DFT results

Formula, Symmetry, System, Method, Remark, Result, observed
Mn₃Ga₂Al₂ intermetallic, -, "(100) surface slab, around 8 Å in thickness, indices relative to the ordered structure's axes, outermost Al exchanged for Tl", HISS, -, theoretical band gap 0.00 eV, -
SnGe, P63/mmc, "(0001) surface, 14.1 Å film, hydrogen-capped", optB88-vdW, -, vacuum work function 4.33 eV, -
CoPd intermetallic, #51, -, DFT (PBEsol), -, theoretical band gap 0.00 eV, "Pd0.5Co0.5 (alloy): band gap = 0 eV (metallic, no gap)"
Pb₂SeTe, #129, "(101) face, 8.4 Å thick film", DFT (r2SCAN), -, electron affinity χ 3.77 eV, -
Ti₈CN₄, #115, "Mn atom occupying a Ti lattice site (site 1 of 4), on 1 of 16 sublattice sites", DFT (PBEsol), -, substitution energy 2.17 eV, -
TaNiAl2, P4/mmm, "(110) surface, 4.0 Å film", DFT (r2SCAN), -, DOS within ~0.2 eV of EF 0.413 states/eV per atom, -
InBi intermetallic, -, "(010) surface slab, around 8 Å in thickness, indices relative to the ordered structure's axes, outermost In exchanged for Tl", DFT (PBEsol), -, mean nearest-neighbour distance 3.110 Å; height difference Δz between the highest and lowest atoms 5.782 Å; first-neighbor distance from a substitutional site to the film's host atoms 3.111 Å, -
RuPdO4, Cmmm, -, mBEEF, -, DOS within ~0.2 eV of EF 0.599 states/eV per atom, -
Nb5Si3, P63/mcm, "V substituting for Si, 1 in 12", DFT (r2SCAN), -, DOS within ~0.4 eV of EF 0.640 states/eV per atom, -
HfGeO4, P-421m, -, DFT (PBEsol), -, enthalpy of formation -2.55 eV atom⁻¹, -
WO3, P212121, "Nb substituting for W, 1 in 8", DFT (PBEsol), -, "a-axis lattice constant 5.362 Å; b-axis length 5.365 Å; c 7.794 Å; doped-site bond distance d_avg, averaged over the 6 nearest neighbours 1.979 Å; change in average atomic volume 2.733 %", -
Hf₂CSn, #166, "neutral C vacancy, 28-atom simulation cell", r²SCAN+SOC, "doubtful: the average over energy may be far from the value at the Fermi level itself, and can even change the other way", DOS within ~0.4 eV of EF 0.424 states/eV per atom, -
Mn4CuO8, C2/m, -, DFT (r2SCAN), -, total magnetic moment per atom 1.00 μB per atom, -
TaSiC₂, #1, -, hybrid DFT (HSE06), -, theoretical band gap 0.00 eV, -
TaIr intermetallic, #51, -, r²SCAN+rVV10+SOC, -, DOS within ~0.4 eV of EF 0.753 states/eV per atom, -
9R-BaRuO3, R-3m, "Y substituting for Ba (site 2 of 2), 1 in 6", DFT (r2SCAN), doubtful: the result may have an error that comes from the set-up or the analysis, "doped-site bond distance d_avg, averaged over the 12 nearest neighbours 2.778 Å", -